DFT results

| Compound | Symmetry | Theory | Wavelength (dip in reflectance) [nm] | Reflectance (dip in reflectance) [%] |
|---|---|---|---|---|
| Ru2FeSi | P4/mmm | r2SCAN | 420 | 50 |